First-principles data

missing oxygen atom with 2 added hydrogen atoms near the monolayer-WS2/amorphous-HfO2 interface, 1.1 Å into the a-HfO2 from interface 1 / r2SCAN+rVV10 (remark: one site in one model; one charge is only metastable; the passivant doesn't stay bonded at the defect; the same calculation in HSE06 missed its lab check) / transition level above valence band of monolayer WS2 (+3/+2): -0.07 eV